Computed values

Within rev-vdW-DF2, Th diffusion along the coincidence interface of Ir(111) with two sheets of graphene (supercell with 13:16 surface unit cells, rotation angle 13.9°, in-plane strains in graphene of -0.5% and -0.5%) (remark: the same calculation in r2SCAN missed its lab check; an idealized interface) is found to have an energy of the substitutional Th above the most stable state of Th there of 0.00 eV, an energy of the pair of substitutional Th and a vacancy on Ir sites above the most stable state of Th there of 1.17 eV and an energy of the Th interstitial or interstitialcy above the most stable state of Th there of 1.06 eV.